Task: estimate the hybrid DFT (HSE06) result for an O vacancy near the nitrided SiO2/Si(001) interface (z = 2.7 Å into a-SiO2 (z = 0 at interface 1), bonding neighbors: 2 Si) (remark: one site in one model; one charge is only metastable; this method missed its lab check; includes rebonding).
Answer: vertical charge transition level above the Si VBM (charge +1 → 0) 0.42 eV, ionic relaxation energy in charge state 0 after a vertical transition from charge state +1 2.01 eV and total mass-weighted displacement, +1/0 11.9 amu^½ Å

Task: estimate the hybrid DFT (HSE06) result for interstitial H near the interface of Si3N4 on Si(111) (0.8 Å into the amorphous Si3N4 from interface 2, bonded to 1 N at charge +1, bonded to 1 Si at charge -1) (remark: one site in one model; the H stays a proton, with its electrons on the stack's own atoms; this method missed its lab check; includes rebonding).
Answer: vertical charge transition level above the Si VBM (charge 0 → +1) 0.15 eV, ionic relaxation energy in charge state +1 after a vertical transition from charge state 0 0.42 eV and total mass-weighted displacement, +1/0 7.4 amu^½ Å